DFT results

1. WMoTe4 [P-6m2], +2.4% shear strain between [1-100] and [0001]: rev-vdW-DF2 strain energy 0.947 meV atom⁻¹, tangential stress 0.490 GPa
2. L12 LiAl3: PET-MAD-S 1.6 (machine-learned potential) lowest ω_opt(Γ) (< 0 if imaginary) 203.8 cm^-1
3. PbO, sheet: DFT-LDA CBM depth below vacuum 2.33 eV
4. MnCoPtNi9 [P4mm]: GGA-PBE magnetic moment 0.92 μ_B/atom